First-principles data

TiW$_3$ (Pmm2, orthorhombic), on the lattice of W3Mo by GGA-PBEsol (remark: doubtful) -> density of states within about 0.2 eV of the Fermi level 0.883 states/eV per atom